DFT results

r2SCAN meta-GGA run on WFe5Al2 (I4/mmm) finished: first-neighbor distance r(Fe–Al) = 2.54 Å, minimum Fe–Fe interatomic distance = 2.54 Å, first-neighbor distance r(W–Fe) = 2.54 Å
r2SCAN meta-GGA run on monoclinic As1 Na1 (P2_1/c) finished: mh at 2° to [001] = 0.96 mₑ, mh* along b = 1.9 mₑ, hole effective mass mh* at 2° from the (100) normal = 3.1 mₑ
r2SCAN+rVV10 run on monoclinic C17H16INO2 (P2_1) finished: electron effective mass for density of states calculations = 6.5 mₑ, effective conduction band density of states (300 K) = 4.2e+20 cm⁻³, energy separation between the two lowest conduction bands = 0.00 eV, hole effective mass mh* = 12 mₑ, hole density-of-states effective mass = 8.1 mₑ, NV (300 K) = 5.8e+20 cm⁻³
r2SCAN meta-GGA run on trigonal Ga1 Ge2 La1 (P-3m1) finished: Ga quadrupolar coupling magnitude = 6.96 MHz, highest Ga NQR frequency = 3.48 MHz